Crystal & Theory & Remark & Dissociation energy at 0 K [eV] \\
\hline
the gas-phase dissociation SnF3(NH2)⁻ → SnF2(NH2) + F⁻ & ωB97M-V//ωB97X-D3(BJ) & not checked against measurements & 3.06 \\